{"formula": "(010)-oriented Cl1 H2 Lu1 O2 surface", "sg": "P21/m, #11", "case": "film 3.5 angstroms in thickness", "xc": "DFT-HSE06", "ionization energy [eV]": 7.5}
{"formula": "Ca2Zn2SiGe", "sg": "P-6m2", "case": "(11-20) surface, 4.2 Å film", "xc": "DFT (LDA)", "ionization energy [eV]": 3.5}
{"formula": "Sr2SeBr2", "case": "sheet", "xc": "DFT-PBEsol", "ionization energy [eV]": 6.7}
{"formula": "(11-20)-oriented B1 Ga1 N2 surface", "sg": "P3m1, #156", "case": "film 8.6 angstroms in thickness", "xc": "DFT-HSE06", "ionization energy [eV]": 5.8}
{"formula": "MgAg2SiSSe3", "sg": "Cm", "case": "(010) surface, 8.1 Å film", "xc": "DFT-PBEsol", "ionization energy [eV]": 5.8}
{"formula": "Y3AsS2", "sg": "P-3m1", "case": "(10-10) surface, 3.4 Å film", "xc": "DFT-HSE06", "remark": "doubtful: the k-points may have missed a band edge, or a crossing of bands", "ionization energy [eV]": 4.5}
{"formula": "(110)-oriented lanthanum pyrosilicate surface", "sg": "C2/m, #12", "case": "film 5.7 angstroms in thickness", "xc": "DFT-PBEsol", "ionization energy [eV]": 5.4}
{"formula": "(11-20)-oriented Cl4 H1 Na5 surface", "sg": "R-3m, #166", "case": "film 7.8 angstroms in thickness", "xc": "HSEsol", "ionization energy [eV]": 5.6}